Computed values

PBEsol run on Zn_6 on Ru(0001) with 1 ML of H in fcc hollows, unreacted with the surface (remark: the same calculation in r2SCAN+rVV10 missed its lab check; a larger cell may hold a lower, longer shape; rests on an intact structure that is metastable against reacting with the surface) finished: heaped or upright form energy, taken relative to the flat-lying form = 0.43 eV